DFT results

HSE06+D3(BJ) gives a lead substitutional on gallium (site 2 of 3) in Ga3In3SeTe5 (Cm) (1 out of 9) a computed ε(lowest unoccupied) − ε(highest occupied) of 0.000 eV.
LDA gives an arsenic substitutional on selenium (site 3 of 4) in ordered GaTe0.375Se0.5S0.125 (P1) (1 out of 8) a computed ε(lowest unoccupied) − ε(highest occupied) of 0.000 eV.